When the (101) facet of tetragonal Sc5RhIn4 (P4/mmm) (slab thickness = 12.5 Å) is calculated with DFT-HSE06 (remark: doubtful), the work function φ is 3.36 eV.
We ran DFT-PBEsol on a (110)-oriented film of ytterbium disilicate (Yb2Si2O7) (around 11 Å in thickness) and found that its work function φ is 6.20 eV.
We ran DFT-HSE06 on the (100) facet of tetragonal HfMn2P2 (I4/mmm) (slab thickness = 5.7 Å) and found that its work function φ is 4.12 eV.
When the (110) surface of CaScZnGa (F-43m) (4.9 Å film) is calculated with DFT-PBEsol, the work function φ is 2.86 eV.
We ran r2SCAN+rVV10 on the (100) facet of tetragonal HfCo4Ge6 (I-42m) (slab thickness = 9.2 Å) and found that its work function φ is 4.59 eV.
We ran vdW-DF3-opt2 on the (010) facet of orthorhombic TiV6Mo5 (Cmmm) (slab thickness = 19.4 Å) and found that its work function φ is 4.89 eV.
We ran HSEsol on the (100) facet of orthorhombic NiTi (Pnma) (slab thickness = 10.2 Å) and found that its work function φ is 3.16 eV.
We ran DFT-HSE06 on the (001) facet of orthorhombic Fe2Ir (Cmcm) (slab thickness = 4.0 Å) (remark: not the ground state; doubtful) and found that its work function φ is 4.77 eV.
When the (10-10) facet of hexagonal ScAgSn (P6_3mc) (slab thickness = 7.9 Å) is calculated with TASK, the work function φ is 4.00 eV.
When the (101) facet of tetragonal CaSc4Zn5 (P4/mmm) (slab thickness = 9.9 Å) is calculated with DFT (LDA), the work function φ is 3.54 eV.
We ran r2SCAN+D3(BJ)-ATM+SOC on the (001) surface of Y2Zr2N3 (C2/m) (16.6 Å film) and found that its work function φ is 3.60 eV.
When the (001) surface of LaNiGe2 (Pnma) (5.2 Å film) is calculated with DFT-HSE06, the work function φ is 3.68 eV.
When a (101) film of NiCuIn4 (about 7 Å thick ({111} on the underlying cubic axes)) is calculated with DFT-HSE06, the work function φ is 4.09 eV.
When the (100) facet of monoclinic InCu3Au4Sn4 (C2/m) (slab thickness = 19.9 Å) is calculated with GAM, the work function φ is 4.24 eV.
We ran DFT-HSE06 on the (110) facet of cubic AuNiSb (F-43m) (slab thickness = 10.6 Å) and found that its work function φ is 4.87 eV.
We ran DFT-HSE06 on a (100)-oriented film of Ag5Al3 (film thickness ca. 9 Å, Miller indices {103} referred to the underlying tetragonal lattice) and found that its work function φ is 4.30 eV.
When the (101) facet of tetragonal Ir2PdGa3 (P4/mmm) (slab thickness = 5.6 Å) is calculated with DFT-PBEsol, the work function φ is 4.43 eV.
We ran DFT-HSE06 on the (001) surface of La8PdSn2 (C2/m) (19.3 Å film) and found that its work function φ is 3.06 eV.
We ran HSEsol on the (100) facet of tetragonal NbFeNi2 (I4/mmm) (slab thickness = 7.2 Å) (remark: doubtful) and found that its work function φ is 4.27 eV.
We ran DFT-r2SCAN on the (100) surface of In3Ga2Sn2 (C2/m) (5.1 Å film) and found that its work function φ is 4.20 eV.
We ran r2SCAN+rVV10 on a sheet of YCuMnTe3 (Cmcm) (2 layers) and found that its work function φ is 4.57 eV.
We ran DFT-r2SCAN on the (001) surface of CrPdAs (Pnma) (3.8 Å film) and found that its work function φ is 4.36 eV.
We ran DFT-r2SCAN on the (010) facet of orthorhombic LaYPt2 (Amm2) (slab thickness = 3.8 Å) and found that its work function φ is 2.60 eV.
We ran DFT-r2SCAN on the (110) facet of tetragonal BaCaAu2 (P4/mmm) (slab thickness = 10.6 Å) and found that its work function φ is 2.54 eV.